First-principles data

cubic C1 Zr1 (Fm-3m, No. 225), vacancy-mediated migration of cadmium, occupying the C lattice site, associated with a missing C atom / r2SCAN meta-GGA / Bader charge of Cd (at the transition state) -0.44 e / magnetic moment of Cd (at the transition state) 0 μB / relaxation volume (at the transition state) 24.0 Å³ / shortest Cd-C distance (at the transition state) 2.31 Å / shortest Cd-Zr distance (at the transition state) 2.60 Å
clean Co(0001) surface, band of the Mo-Cl stretch of Cl bonded to Mo (one mode per cell) at the reacting site after the step MoO2Cl2 → MoO2Cl* + Cl*, 0.8 nm² supercell / r2SCAN+rVV10 (remark: such values missed their lab check in r2SCAN+rVV10; the product may have lower forms) / harmonic wavenumber 403 cm-1